First-principles data

We ran optB88-vdW//rev-vdW-DF2 on the reaction Mo(CH3NCH2)(N(CH3)2)* → Mo(N(CH3)2)* + CH3NCH2* on Mo(110) (remark: the same calculation in rev-vdW-DF2 missed its lab check) and found that its activation barrier relative to the adsorbed reactant is 0.95 eV.